{"compound": "α-cristobalite SiO2(101) with 4.9 OCH3 per nm²", "system": "etch step (*O)3Si(OCH3) + H2O(g) → (*O)3Si(OH) + CH3OH(g) (H2O replacing OCH3), 1.63 nm² surface cell", "method": "transition-state theory on HSE06-D3(BJ)//r2SCAN+rVV10", "remark": "r2SCAN+rVV10 missed its lab check on barriers", "log10 of the rate of crossing the barrier in s⁻¹ (from the gas at 1 Torr, per free site, 25 °C)": -17.8, "log10 of the rate of crossing the barrier in s⁻¹ (from the gas at 1 Torr, per free site, 250 °C)": -9.4, "log10 of the rate of crossing the barrier in s⁻¹ (from the gas at 1 Torr, per free site, 600 °C)": -4.9, "log10 of the rate constant of crossing the barrier in s⁻¹ (from the adsorbed state, 25 °C)": -14.4, "log10 of the rate constant of crossing the barrier in s⁻¹ (from the adsorbed state, 250 °C)": -3.5, "log10 of the rate constant of crossing the barrier in s⁻¹ (from the adsorbed state, 600 °C)": 2.2}